Simulation summary

formula & case & theory & remark & free-surface segregation energy (substitutional, bulk Al3Sc reference, solute on the Al3Sc fracture face, negative = binding) [eV] \\
\hline
Cu substituting for Sc at the coincidence interface of Al3Sc(111) with Si-terminated 3C-SiC(111) & one solute atom per 1.16 nm², matched at 4:13 surface cells, rotated by 13.9°, SiC strained by 4.1% and 4.1% & DFT (r2SCAN) & not checked against measurements; an idealized interface, with no sites tried inside the SiC; the conductor would break within itself first & -0.69 \\